Computed values

* Ta5Nb6Pt (Immm): r²SCAN real dielectric function ε$_1$(633 nm) -7.3, imaginary relative permittivity (2nk) at 633 nm 23
* Pd$_3$RhTe$_8$ (C2/m, monoclinic): r2SCAN+rVV10 real dielectric function ε$_1$(633 nm) -14, imaginary relative permittivity (2nk) at 633 nm 26
* PtVS$_2$ (P6$_3$/mmc, hexagonal): r²SCAN real dielectric function ε$_1$(633 nm) 7.5, imaginary relative permittivity (2nk) at 633 nm 14
* Pt5ZnBi (P4/mmm): r²SCAN real dielectric function ε$_1$(633 nm) -10, imaginary relative permittivity (2nk) at 633 nm 33
* MgFeRhIr (F$\bar{4}$3m, cubic): r²SCAN real dielectric function ε$_1$(633 nm) 0.51, imaginary relative permittivity (2nk) at 633 nm 32
* YZnSn2 (P4/nmm): r²SCAN real dielectric function ε$_1$(633 nm) 4.7, imaginary relative permittivity (2nk) at 633 nm 24
* YPd$_5$Ge (P4/mmm, tetragonal): r²SCAN real dielectric function ε$_1$(633 nm) 6.8, imaginary relative permittivity (2nk) at 633 nm 27
* CaNi$_3$PtB (P6/mmm, hexagonal): r²SCAN real dielectric function ε$_1$(633 nm) -3.1, imaginary relative permittivity (2nk) at 633 nm 20